formula, space group, case, theory, remark, result
ZnBeS2, No. 115, -, PET-MAD-S 1.6 (machine-learned potential), -, ΔH_mix relative to BeS (F-43m) and ZnS (F-43m) 17.83 meV per atom
Al2AsSb, R3m, "neutral H interstitial, 28-atom cell, from the pure elements", PBEsol, -, defect formation enthalpy ΔHf 0.9 eV
AlBAs2, R3m, "(11-20) surface, 9.1 Å film", HSE06, -, VBM depth below vacuum 5.3 eV
W3GeSi5, Cm, "(010) surface, 9.1 Å film", PBE, -, electronic density of states near the Fermi level (within about 0.2 eV) 0.522 states/eV per atom
InGa2N3, Cmc21, "(100) surface, 9.9 Å film", PBEsol, -, average nearest-neighbor distance ⟨dNN⟩ 1.932 angstrom; slab thickness between the outermost nuclei 8.510 angstrom; min. internuclear distance 1.834 angstrom
Cu2TlS2, I4/mmm, "(101) surface, 7.1 Å film", r²SCAN, -, electronic density of states near the Fermi level (within about 0.2 eV) 0.433 states/eV per atom
Cr2Ti2ZrN5, No. 160, "tin on the chromium site (SnCr) (site 1 of 2), 1 out of 8", PBEsol, -, electronic density of states near the Fermi level (within about 0.4 eV) 0.369 states/eV per atom; spin polarisation near the Fermi level 1.71 %; net magnetic moment of the simulation cell (spin only) 15.9 μB; max. atomic spin moment ms 2.211 μB
W2S3Se, No. 156, "vanadium on the tungsten site (next to 6 S), 25% V doping", HSE06, "doubtful: the step to a band edge, which was taken from another method's bands, may not hold here", calculated E_gap (HOMO-LUMO) 0.000 eV
HgY, No. 221, "neutral missing yttrium atom (VY), cell size N_atoms = 32", PBEsol, -, electronic density of states near the Fermi level (within about 0.4 eV) 0.909 states/eV per atom
MoNbZr2N4, No. 25, "neutral interstitial hydrogen (H_i), cell size N_atoms = 32", r²SCAN, -, electronic density of states near the Fermi level (within about 0.4 eV) 0.321 states/eV per atom
PtHf4S8Te2, -, two-dimensional structure, PBE, -, heat of formation -1.1 eV/atom
Sn3Ge3H2, -, two-dimensional structure, r²SCAN, -, electronic density of states near the Fermi level (within about 0.2 eV) 0.052 states/eV per atom
SnGe, No. 51, -, LDA, -, volume per atom 27 Å^3/atom
MoTaN2, No. 156, "niobium on the molybdenum site (NbMo) (site 2 of 2), 1 out of 8", PBEsol, -, lattice parameter a 2.878 angstrom; c-axis lattice parameter 11.47 angstrom; avg. dopant–NN distance (6 neighbors) 2.213 angstrom; relative change in volume per atom 0.465 %
MoWSi4, No. 65, "(1 0 0)-oriented surface, 9.0 Å thick film", WC, -, electronic density of states near the Fermi level (within about 0.2 eV) 0.468 states/eV per atom
AlGaSiO5, No. 7, -, PBE, -, me* 0.40 mₑ